Simulation summary

Pd4Cu3In2 (C2/m), (010) surface, 4.0 Å film by HSE => electron work function 4.66 eV